First-principles data

transition-state theory on ωB97M(2)//PBE0-D3(BJ) with Lindemann falloff gives the gas-phase reaction AlH2(MeCp) → AlH + MeCpH (MeCpH: 1-methylcyclopentadiene) (remark: the same calculation in ωB97M-V missed its lab check on main-group rates; a bond opens before this saddle, over an unknown barrier) a log10 of the upper limit to the rate constant in s⁻¹ at 300 °C in 100 Pa of N2 of -7.1.

PBE0-D3(BJ) on r²SCAN+rVV10 geometries gives one H2O molecule in AlN glass (at one cell's lowest site, centred 1.83 Å from the nearest atom of the undisturbed glass, closest contact H to N 1.36 Å) (remark: not checked against measurements; a learned potential made the glass; bonds of the glass change; for the intact gas, which may also react with the glass) an insertion energy (from the gas phase, negative when bound) of 2.75 eV.

PBE0-D3(BJ)/SMD//B3LYP-D4 predicts that the aqueous cleavage of the Si-O bond of SiF3-OSi(NH2)3 (a cluster model of silicon oxynitride) by HF with H3O⁺ (3 further explicit waters, etchant at 1 mol/L, its parts already together, associative path) (remark: this method missed its lab check) has a maximum Gibbs energy rise from the reactants or any minimum to a later transition state at 25 °C of 38.7 kJ mol⁻¹ and a log10 of the reaction rate per bond in 1/s from the Eyring equation at 25 °C with the preassociated etchant complex at 1 M of 6.0.

r²SCAN+rVV10//rev-vdW-DF2 gives SiCl2CH2CHCH2 adsorbed on the Co/Si-terminated CoSi2(110) surface (remark: the same calculation in rev-vdW-DF2 missed its lab check) an E_f (vs. CH4(g), SiH4(g), HCl(g), H2(g)) of -0.78 eV.

PBEsol on HSE06 geometries gives a Co interstitial (Co_i) in 4H-carborundum (4H polytype, charge +1, spin 1, about C3v symmetry, nucleus: Co with 6 C at 2.12 to 2.29 Å and 6 Si at 2.12 to 2.53 Å, part of the defect and with the most spin) (remark: transition-metal guests' couplings missed their lab check; the orbital term is left out, and may be large) an isotropic hyperfine coupling constant of ⁵⁹Co of -112 MHz and an axial part (A_∥ − A_iso)/2 of the ⁵⁹Co hyperfine coupling of -2.01 MHz.

ωB97X-D3(BJ) predicts that the gas-phase reaction HfI4 + Si(O)(OSiH3)2 → Hf(OSiI(OSiH3)2)I3 (second reactant: a molecular model of a silanone, which is an Si=O; surface modeled: silica) has a Δ_rS(298 K, 1 bar) of -169.8 J/(mol K) and a zero-point energy correction to the reaction enthalpy of 4.9 kJ mol⁻¹.

transition-state theory on r²SCAN+rVV10 predicts that the reaction HfCp2Cl2 → Hf(C5H5)2Cl* + Cl* (HfCp2Cl2 = dichlorobis(cyclopentadienyl)hafnium) at a full inhibitor layer of butanethiol (bound by BuSH → C4H9S* + ½ H2; 5.7 per nm²), less one molecule per cell, on bare Ru(0001) (1.57 nm² cell, gas at 10 Pa) (remark: not checked against measurements; a product has no bond to the surface, and might desorb; its electronic state is in doubt; the product can fall back, so it assumes a further step that takes 1 s; with estimated vibrations) has a log10 of the net turnover frequency in s⁻¹ at 150 °C, neglecting competing reactions of -22.4, a log10 of the net turnover frequency in s⁻¹ at 250 °C, neglecting competing reactions of -18.6 and a log10 of the net turnover frequency in s⁻¹ at 350 °C, neglecting competing reactions of -17.2.

DFT (LDA) predicts that polar orthorhombic ZrO2 with Te substituting for 3.12% of the cations (stress-free, one quasi-random Zr31TeO64 cell) (remark: not checked against measurements) has a Hill-averaged bulk modulus of 221 GPa and a Hill shear modulus, G_H of 108 GPa.

RPBE + a wind-force scattering model gives a single Al self-diffusion hop by the vacancy mechanism in Al8Mo3 (C2/m, monoclinic) (2.68 Å jump with fractional vector -0.05, -0.5, 0.18, from the 4i Al site whose nearest neighbor is Al at 2.68 Å to the 4i Al site whose nearest neighbor is Al at 2.68 Å, cell with β = 101°) (remark: the same calculation in r2SCAN missed its lab check; the scattering model may not suit this case; may be far off, as the crystal has few carriers; the calculated sign isn't robust; its sign is often wrong in transition metals) a wind effective charge–resistivity product K for current along the hop direction (negative if the atom is pushed with the electrons) of -125 μΩ-cm.

DFT-PBEsol gives a cluster of 4 Rh atoms on a MoTe2 monolayer (unreacted with the surface) (remark: the same calculation in r2SCAN+rVV10 missed its lab check; the flat form isn't level) an energy of the heaped or upright form less the flat-lying form of 0.03 eV.

PBE0-D3(BJ) predicts that the gas-phase reaction TiF4(py) → TiF4 + pyridine (py: pyridine) (remark: not checked against measurements) has an enthalpy of bond dissociation at 298 K of 78.7 kJ mol⁻¹ and a ΔS_rxn at 298 K and 1 bar of 145 J/(mol K).

r²SCAN+rVV10 predicts that polar orthorhombic (Pca21) ZrO2 with Y on 6.25% of the cation sites and Nb on 6.25% of the cation sites ((001) film at -2% biaxial strain, one quasi-random Zr28Y2Nb2O64 cell, uniform polarization reversal with oxygen crossing the cation planes, through Pbcm) has a V‡ per cation site of 32.82 Å^3 and a computed E_g (at the transition state) of 3.68 eV.

ωB97X-D3(BJ) predicts that the gas-phase ligand exchange Ru(acac)2(CO)2 + Si2H6 → RuH(acac)(CO)2 + CH3C(O)CHC(CH3)OSiH2SiH3 (acac: acetylacetonate) has a Δ_rS(298 K, 1 bar) of 41.8 J/(mol K) and a zero-point energy correction to the reaction enthalpy of 2.9 kJ mol⁻¹.

transition-state theory on r²SCAN+rVV10 (no better than guessing on published processes) gives the initial uptake of HfCl4 after the inhibitor benzaldehyde (100 Pa; a full layer wherever it stays) on clean W(110) vs. a-Si3N4, σ(NH2) = 4.3 nm⁻², σ(NH) = 4.3 nm⁻² (precursor at 10 Pa) (remark: this method missed its lab check on sticking probabilities; first steps on ideal surfaces, not a film's selectivity; one patch of a glass that a learned potential made; the slab has a lower form; this approach missed its lab check on selectivity; uptake on Si3N4 may be too high; uptake on W(110) is rough) a base-10 logarithm of the uptake rate on W(110) relative to Si3N4 at 150 °C of 0.0.

r²SCAN + transition-state theory predicts that interstitial H in amorphous In-Ga-Zn oxide (In:Ga:Zn = 1:1:4) (156-atom sample no. 5) (remark: a learned potential made the glass; the activation energy is too high, to judge by measurements) has an activation energy of the defect diffusion coefficient, charge +1, 100–400 °C of 1.26 eV and an Arrhenius pre-exponential of the diffusivity as log10(D_0 in cm²/s), q = +1, T = 100–400 °C of -0.8.

PBE0-D3(BJ)/SMD//B3LYP-D4 predicts that the aqueous oxidation of the Si-Si bond of Si(SiH3)(OH)2-SiH3 (a cluster model of silicon) by H2O2 with H3O⁺ (3 further explicit waters, etchant at 1 mol/L, its parts already together, multistep oxidation) (remark: this method missed its lab check) has a maximum Gibbs energy rise from the reactants or any minimum to a later transition state at 25 °C of 79.0 kJ mol⁻¹ and a log10 of the reaction rate per bond in 1/s from the Eyring equation at 25 °C with the preassociated etchant complex at 1 M of -1.0.

ωB97M-V//ωB97X-D3(BJ) predicts that the gas-phase ion-pair formation e⁻ + Ti(SiH3)4 → Ti(SiH3)3⁺ (rearranged) + SiH3⁻ + e⁻ (remark: not checked against measurements; unsure, as CCSD(T) disagrees) has a thermochemical threshold E_th(0 K) of 5.65 eV.

transition-state theory on r²SCAN+rVV10 gives a Mo adatom on Al(111) (remark: this method missed its lab check on barriers; functionals disagree on its spin; only a scale, as the barrier is under 3 kT) a k_hop per path along the easiest direction (T = 250 °C) of 3.2e+11 s⁻¹ and a k_hop per path along the easiest direction (T = 400 °C) of 5.4e+11 s⁻¹.

r²SCAN-D4//ωB97X-D3(BJ) gives the gas-phase ion-pair formation e⁻ + InCl2(OSiMe3) → InCl(OSiMe3)⁺ + Cl⁻ + e⁻ (remark: not checked against measurements) a thermochemical threshold E_th(0 K) of 7.61 eV.

rev-vdW-DF2 predicts that CH3CHCH on the Si-terminated IrSi(011) surface (axes b < a < c) (remark: this method missed its lab check) has a formation energy referenced to gas-phase CH4 and H2 of 2.22 eV.

DFT-HSE06 gives N occupying the oxygen site in a-In2O3 (at an O site originally bonded to In at 2.06 Å, In at 2.08 Å, In at 2.19 Å, In at 2.24 Å, Fermi level at the conduction band minimum, against ½N2 and ½O2) (remark: a learned potential made the glass; not checked against measurements, and a related check on crystals missed; a single hole may be bound too weakly; one site in one model) a ΔE_f (charge 0) of 5.17 eV.

HSE06 on r²SCAN geometries gives an In atom (neighbours O at 2.08, 2.10, 2.12, 2.13 and 2.22 Å; nearest metal Zn at 2.97 Å; 4.73 Å from the defect) at an O vacancy (charge +1; the missing O was bonded to 3 In; nearest metals In at 2.1 Å, In at 2.1 Å, In at 2.5 Å, Zn at 2.9 Å and In at 3.3 Å) in amorphous In-Ga-Zn oxide (In:Ga:Zn = 4:2:3) (remark: a learned potential made the glass; it may ionize in a larger cell; this form is never the stable one in HSE06) a s-channel spin population in the atom's projector augmented-wave sphere of 0.005 electrons, a p-orbital spin population in the atom's PAW sphere of 0.003 electrons and a spin-up minus spin-down d occupation in the atom's PAW sphere of 0.000 electrons.

transition-state theory on optB88-vdW//r²SCAN+rVV10 predicts that HfCl4 adsorbed on a full inhibitor layer of butylamine (bound by BuNH2 + OH* → C4H10N* + H2O; 4.2 per nm²) on a-HfO2 with a surface OH coverage of 6.7 per nm² (1.19 nm² cell, gas at 10 Pa) (remark: not checked against measurements; it binds more strongly between the inhibitors; one patch of a glass that a learned potential made; rates may be too high at low temperature; with estimated vibrations) has a log10 of the equilibrium fractional coverage by the intact molecule at 250 °C, ignoring reactions of -8.2.

r²SCAN+rVV10 gives the Cu(111)/wz-AlN(0001)/Cu(111) heterostructure under short-circuit conditions (8 cation planes thick, fcc Cu strained to fit the film, abrupt single-domain model) (remark: not checked against measurements) an E_z in the film (+z along the out-of-plane polarization) of -2.2 MV/cm.